Simulation summary

DFT-LDA predicts that 2H-MoSSe has a calculated lowest direct bandgap of 1.510 eV.